First-principles data

Ba5AsP7 (space group Cm) / DFT-r2SCAN / average distance from the Ba site to its first coordination shell 3.392 Å
Ba2GeO4 (space group Ama2), on the lattice of Sr2GeO4 / DFT-r2SCAN (remark: doubtful: the result may have an error that comes from the set-up or the analysis) / average distance from the Ba site to its first coordination shell 2.544 Å